First-principles data

[M11] Pt2AgS4 (P2/m): calculated maximum bandgap in the neighbourhood of the Fermi energy = 5.381 eV, calculated occupied-unoccupied gap = 5.381 eV
[HSE06] Ni6Cu3Sn2Sb (No. 164), (10-10) facet, 10.8 Å film (remark: doubtful: it includes the strain energy of another functional's geometry): surface formation energy = 1.57 J/m²
[r2SCAN] Ca2GeS4 (No. 4), S-site As (site 3 of 4), 1 in 16: energy of substitution = 2.39 eV
[r²SCAN+rVV10] Pb2Sn6Se7S (Cm): mass per unit volume = 6.591 g/cm³, average nearest-neighbor distance ⟨dNN⟩ = 2.725 Å, cell parameter a = 12.69 Å, unit-cell parameter b = 8.464 Å, lattice parameter c = 8.624 Å, conventional unit cell angle β = 111.4 deg
[HSE03] In2Ga3AsSb4 (Imm2), (100) surface, 4.4 Å film: E_vac − E_VBM = 5.01 eV
[r²SCAN+D3(BJ)] Ca3YZr2N6 (No. 12), (010) facet, 10.0 Å film: E_vac − EF = 3.89 eV
[PBEsol] HfPd2Ag (No. 123), neutral antisite Ag on the Hf sublattice, 32-atom cell: electronic DOS in a window of about ±0.4 eV centered on the Fermi energy = 0.337 states/eV per atom
[PBEsol] La2AuGe (No. 123), Au-site In, 1 in 8: electronic DOS in a window of about ±0.4 eV centered on the Fermi energy = 0.882 states/eV per atom
[r2SCAN] Cd4HgTeSSe3 (No. 6): electron band mass = 0.06 mₑ
[r2SCAN] V5Se4 (I4/m): electronic DOS in a window of about ±0.4 eV centered on the Fermi energy = 0.712 states/eV per atom
[r2SCAN] CuCdGaS3 (No. 8), (010) facet, 7.7 Å film: surface formation energy = 0.44 J/m²
[r²SCAN+rVV10] BaO4 (No. 15), (100) facet, 4.9 Å film (remark: doubtful: it includes the strain energy of another functional's geometry): surface formation energy = 0.49 J/m²
[PBE0] HfI4 (No. 13), Hf-site Zr, 25% Zr: calculated maximum bandgap in the neighbourhood of the Fermi energy = 3.654 eV, calculated occupied-unoccupied gap = 3.654 eV
[HSE06+D3] InGa3Se4 (P2/m), sheet, 2 layers: calculated smallest direct gap = 2.276 eV, direction-averaged hole mass mh (harmonic mean) = 3.062 mₑ
[r2SCAN] Sr2IrPt3Ge4 (No. 115): cell parameter a = 4.284 Å, lattice parameter c = 10.50 Å
[r2SCAN] Li2Ni13Au5 (No. 12), middle pair: electronic DOS in a window of about ±0.4 eV centered on the Fermi energy = 0.973 states/eV per atom, spin polarization near EF = -67.92 %, total spin moment ms of the cell = 8.331 μ_B, maximum spin magnetic moment on a single atom = 0.707 μ_B
[PBEsol] TiNi4Cu3 (No. 139), (100) facet, 9.1 Å film: surface formation energy = 2.28 J/m²
[HSE06] MgRhPdGa (F-43m), neutral Pd vacancy, 32-atom cell, from the pure elements (remark: doubtful: it includes the strain energy of another functional's geometry): formation energy = 1.74 eV
[PBEsol] Mn3CoSi (No. 198), (001) facet, 6.0 Å film (remark: doubtful): maximum spin magnetic moment on a single atom = 3.435 μ_B
[HISS] Bi2AsS2 (No. 12), (010) facet, 4.0 Å film: calculated Eg = 1.79 eV
[r2SCAN] La2Au3AgSi4 (No. 115), neutral antisite Ag on the Au sublattice (5-fold site), 30-atom cell, from the pure elements: formation energy = 1.00 eV
[r2SCAN] RbPb2Br5 (No. 69), Pb-site Ga, 1 in 8: total spin moment ms of the cell = 1 μ_B, maximum spin magnetic moment on a single atom = 0.328 μ_B
[PBEsol] Zr6PtPd (No. 200), Zr-site Na, 1 in 24: electronic DOS in a window of about ±0.4 eV centered on the Fermi energy = 1.126 states/eV per atom
[r2SCAN] TaNbCN (No. 156), N-site F, 25% F: electronic DOS in a window of about ±0.4 eV centered on the Fermi energy = 0.384 states/eV per atom